First-principles data

Sr2Pt3GaSn4 in P-4m2, tetragonal by r2SCAN => DOS(EF) 0.39 per eV per atom
La3YSb2 in Ibam by r2SCAN+rVV10 => DOS(EF) 0.58 per eV per atom
Mg2Pd9As in P4/mmm, tetragonal by r2SCAN => DOS(EF) 0.78 per eV per atom
Y5Ru3 in C2/m by r2SCAN => DOS(EF) 0.57 per eV per atom
Ni9Al2As in P4/mmm, tetragonal by r2SCAN => DOS(EF) 0.48 per eV per atom
La5Sb4S in I4/m, tetragonal by r2SCAN+rVV10 => DOS(EF) 0.26 per eV per atom
C14 Laves phase KAg2 by r2SCAN => DOS(EF) 0.25 per eV per atom
La4Sb2AsSe in P2/m, monoclinic by r2SCAN+rVV10 => DOS(EF) 0.28 per eV per atom
SrRh2IrGa4 in R-3m, rhombohedral by r2SCAN => DOS(EF) 0.42 per eV per atom
LaSc2Co in P4/mmm, tetragonal by r2SCAN => DOS(EF) 0.86 per eV per atom
ThMn12-type ZrFe12 in I4/mmm by r2SCAN => DOS(EF) 0.54 per eV per atom
CaZnBi2 in I4/mmm, tetragonal by r2SCAN+rVV10 => DOS(EF) 0.17 per eV per atom
CsCePdS3 in P21/m by r2SCAN+rVV10 => DOS(EF) 0.23 per eV per atom
ThPuP2 in R-3m, rhombohedral by r2SCAN => DOS(EF) 0.23 per eV per atom
Ni3Bi2Te2 in C2/m by r2SCAN+rVV10 => DOS(EF) 0.56 per eV per atom
Sr5Al4 in C2/m, monoclinic by r2SCAN => DOS(EF) 0.67 per eV per atom
B6C in R-3m, rhombohedral by r2SCAN => DOS(EF) 0.084 per eV per atom
V12MnAl3 in Pmmm, orthorhombic by r2SCAN => DOS(EF) 0.82 per eV per atom
AgPd3S4 in P42/m, tetragonal by r2SCAN => DOS(EF) 0.27 per eV per atom
AmAu4 in I4/mmm, tetragonal by r2SCAN => DOS(EF) 0.49 per eV per atom
VMnRh6 in P4/mmm, tetragonal by r2SCAN => DOS(EF) 0.89 per eV per atom
VMoRh6 in P-6m2, hexagonal by r2SCAN => DOS(EF) 0.62 per eV per atom
Ca3Zn2Si2 in C2/m by r2SCAN => DOS(EF) 0.41 per eV per atom
Rh2AuBi2 in P4/mbm, tetragonal by r2SCAN => DOS(EF) 0.59 per eV per atom